Calculated properties

| formula | space group | functional | result |
|---|---|---|---|
| Ba3Pd4P4 | Pmmm, no. 47 | r2SCAN | electrons per atom (filled shells, Ba 5p) 6.0; band centre from the Fermi level (filled shells, Ba 5p) -13.21 eV; electrons per atom (filled shells, Pd 4d) 9.4; band centre from the Fermi level (filled shells, Pd 4d) -2.99 eV; electrons per atom (filled shells, P 3p) 4.0; band centre from the Fermi level (filled shells, P 3p) -3.23 eV |
| Sc3CoGe2 | Pnma | r2SCAN | electrons per atom (filled shells, Ge 4p) 3.4; band centre from the Fermi level (filled shells, Ge 4p) -2.65 eV |
| Rb3La2SmS6 | C2/m, no. 12 | r2SCAN+rVV10 | electrons per atom (filled shells, S 3p) 4.9; band centre from the valence band top (filled shells, S 3p) -1.03 eV |
| Ba2Sc2Bi2As | I4/mmm, no. 139 | r2SCAN+rVV10 | electrons per atom (filled shells, Bi 6p) 4.5; band centre from the Fermi level (filled shells, Bi 6p) -2.60 eV; electrons per atom (filled shells, As 4s) 1.6; band centre from the Fermi level (filled shells, As 4s) -11.56 eV; electrons per atom (filled shells, As 4p) 4.3; band centre from the Fermi level (filled shells, As 4p) -3.64 eV |
| La6GeS4 | Cmcm, no. 63 | r2SCAN+rVV10 | electrons per atom (filled shells, Ge 4p) 3.0; band centre from the Fermi level (filled shells, Ge 4p) -1.76 eV; electrons per atom (filled shells, S 3p) 4.4; band centre from the Fermi level (filled shells, S 3p) -4.65 eV |
| La3Ni2Ag2Si4 | Immm, no. 71 | r2SCAN | electrons per atom (filled shells, La 5d) 2.2; band centre from the Fermi level (filled shells, La 5d) -2.41 eV; electrons per atom (filled shells, La 4f) 0.2; band centre from the Fermi level (filled shells, La 4f) -1.92 eV; electrons per atom (filled shells, Ni 3d) 8.9; band centre from the Fermi level (filled shells, Ni 3d) -2.08 eV |
| YBiTeO6 | P-31c, no. 163 | r2SCAN | electrons per atom (filled shells, Y 4d) 1.1; band centre from the valence band top (filled shells, Y 4d) -3.28 eV; electrons per atom (filled shells, Bi 6s) 1.8; band centre from the valence band top (filled shells, Bi 6s) -8.45 eV; electrons per atom (filled shells, Bi 6p) 1.2; band centre from the valence band top (filled shells, Bi 6p) -4.22 eV |
| Mg6IrBi2 | P-62m, no. 189 | r2SCAN | electrons per atom (filled shells, Ir 5d) 8.9; band centre from the Fermi level (filled shells, Ir 5d) -2.06 eV; electrons per atom (filled shells, Bi 6s) 1.9; band centre from the Fermi level (filled shells, Bi 6s) -11.08 eV; electrons per atom (filled shells, Bi 6p) 4.7; band centre from the Fermi level (filled shells, Bi 6p) -2.57 eV |
| NaU2O2Br6 | Immm, no. 71 | r2SCAN+rVV10 | electrons per atom (filled shells, Br 4p) 5.3; band centre from the valence band top (filled shells, Br 4p) -2.76 eV |
| Ba3Bi2CdO9 | P-3m1, no. 164 | r2SCAN | electrons per atom (filled shells, Cd 4d) 9.9; band centre from the Fermi level (filled shells, Cd 4d) -6.22 eV; electrons per atom (filled shells, O 2p) 5.2; band centre from the Fermi level (filled shells, O 2p) -1.69 eV |
| Na3Yb2CrO6 | C2/m | r2SCAN+U | electrons per atom (filled shells, Yb 5d) 1.3; band centre from the valence band top (filled shells, Yb 5d) -3.19 eV; electrons per atom (filled shells, Yb 4f) 13.1; band centre from the valence band top (filled shells, Yb 4f) -1.34 eV; electrons per atom (filled shells, Cr 3d) 4.1; band centre from the valence band top (filled shells, Cr 3d) -1.88 eV |
| Na5PbO4 | Pmmn, no. 59 | r2SCAN | electrons per atom (filled shells, Pb 6s) 1.3; band centre from the valence band top (filled shells, Pb 6s) -7.49 eV; electrons per atom (filled shells, Pb 6p) 1.2; band centre from the valence band top (filled shells, Pb 6p) -3.74 eV; electrons per atom (filled shells, O 2p) 5.2; band centre from the valence band top (filled shells, O 2p) -2.70 eV |
| AgCrZrSe4 | Imma | r2SCAN | electrons per atom (filled shells, Ag 4d) 9.8; band centre from the valence band top (filled shells, Ag 4d) -3.67 eV; electrons per atom (filled shells, Cr 3d) 4.7; band centre from the valence band top (filled shells, Cr 3d) -2.33 eV; electrons per atom (filled shells, Zr 4d) 2.6; electrons per atom (filled shells, Se 4p) 4.7 |
| La2AuO2 | I4/mmm, no. 139 | r2SCAN | electrons per atom (filled shells, O 2p) 4.7; band centre from the Fermi level (filled shells, O 2p) -4.86 eV |
| SrCmIO6 | P-31c, no. 163 | r2SCAN | electrons per atom (filled shells, O 2p) 5.0; band centre from the valence band top (filled shells, O 2p) -2.93 eV |
| Mg5Pd2Au | Pbam, no. 55 | r2SCAN | electrons per atom (filled shells, Pd 4d) 9.7; band centre from the Fermi level (filled shells, Pd 4d) -3.06 eV; electrons per atom (filled shells, Au 5d) 9.8; band centre from the Fermi level (filled shells, Au 5d) -5.41 eV |
| Ba2CuAl7 | P-4m2, no. 115 | r2SCAN | electrons per atom (filled shells, Ba 5p) 5.9; band centre from the Fermi level (filled shells, Ba 5p) -13.28 eV; electrons per atom (filled shells, Cu 3d) 9.8; band centre from the Fermi level (filled shells, Cu 3d) -2.87 eV; electrons per atom (filled shells, Al 3p) 2.4; band centre from the Fermi level (filled shells, Al 3p) -2.63 eV |
| ZrNiP | P63/mmc, no. 194 | r2SCAN | electrons per atom (filled shells, Zr 4d) 3.2; band centre from the Fermi level (filled shells, Zr 4d) -2.79 eV; electrons per atom (filled shells, Ni 3d) 8.8; band centre from the Fermi level (filled shells, Ni 3d) -2.64 eV; electrons per atom (filled shells, P 3p) 3.9; band centre from the Fermi level (filled shells, P 3p) -4.75 eV |
| MnCuAu2 | I4/mmm, no. 139 | r2SCAN | electrons per atom (filled shells, Mn 3d) 5.5; band centre from the Fermi level (filled shells, Mn 3d) -3.52 eV; electrons per atom (filled shells, Cu 3d) 9.8; band centre from the Fermi level (filled shells, Cu 3d) -2.61 eV; electrons per atom (filled shells, Au 5d) 9.7; band centre from the Fermi level (filled shells, Au 5d) -5.05 eV |
| Li3TaO4 | P2/c, no. 13 | r2SCAN | electrons per atom (filled shells, Ta 5d) 2.4; band centre from the valence band top (filled shells, Ta 5d) -3.33 eV; electrons per atom (filled shells, O 2p) 5.1; band centre from the valence band top (filled shells, O 2p) -1.81 eV |
| Ce(CO3)2 | I-42d, no. 122 | r2SCAN | electrons per atom (filled shells, O 2p) 4.6; band centre from the valence band top (filled shells, O 2p) -2.94 eV |
| C3H16N6O2S3 | C2/c, no. 15 | r2SCAN+rVV10 | electrons per atom (filled shells, C 2p) 1.9; band centre from the valence band top (filled shells, C 2p) -6.06 eV; electrons per atom (filled shells, H 1s) 0.5; band centre from the valence band top (filled shells, H 1s) -7.94 eV; electrons per atom (filled shells, O 2p) 5.0; band centre from the valence band top (filled shells, O 2p) -4.70 eV |
| LiBa2Ag3Sb4 | P-4m2, no. 115 | r2SCAN+rVV10 | electrons per atom (filled shells, Sb 5p) 4.2; band centre from the Fermi level (filled shells, Sb 5p) -2.32 eV |
| C19H12BrN | P-1, no. 2 | r2SCAN+rVV10 | electrons per atom (filled shells, C 2p) 2.8; band centre from the valence band top (filled shells, C 2p) -4.93 eV; electrons per atom (filled shells, H 1s) 0.7; band centre from the valence band top (filled shells, H 1s) -6.00 eV; electrons per atom (filled shells, N 2p) 3.6; band centre from the valence band top (filled shells, N 2p) -3.45 eV |